Crystal & Space group & Case & Theory & Result \\
\hline
SnGeSi2O8 & P3 & - & r2SCAN+D3(BJ) & calculated direct gap Eg,dir 3.656 eV \\
In5GaSe6 & - & sheet, +1.5% biaxial strain in its plane & PBE0@PBE & calculated band-gap energy 2.55 eV \\